Simulation summary

Q: What does HSE06 on r2SCAN geometries give for an O atom (bonded to 2 In and 1 Zn; 3.58 Å from the defect) at an O vacancy holding one H (charge +1; as H on metal; the missing O was bonded to 2 In and 2 Zn; nearest metals In at 2.0 Å, Zn at 2.2 Å, In at 2.2 Å, Zn at 2.3 Å and Ga at 3.4 Å) in low-density amorphous InGaZnO4 (5.24 g/cm³) (remark: such values missed their lab check; a learned potential made the glass)?
A: The ¹⁷O quadrupolar coupling constant C_Q is 5.35 MHz.